Simulation summary

CuMnSb (I-4m2), -4.5% uniaxial strain along [100], other dimensions held; PET-OMat-S (machine-learned potential); total energy per atom referenced to zero strain: 14.73 meV atom⁻¹; σ_uniaxial (tensile > 0): -5.656 GPa